## monoclinic HfO2 (P21/c), In on Hf's site next to N on O's site, charge -1, spin 1/2, on the O site with 3 Hf at a mean 2.08 Å, about C1 symmetry, nucleus: Hf with 6 O at 2.04 to 2.25 Å and 1 N at 2.16 Å, 2.16 Å from the atom with the most spin
HSE06 results
remark: this charge is never the stable one
local spin population from Voronoi analysis: -0.005 electrons
spin-up minus spin-down s occupation in the atom's PAW sphere: -0.001 electrons
p-orbital spin population in the atom's PAW sphere: -0.001 electrons
d-orbital spin population in the atom's PAW sphere: -0.008 electrons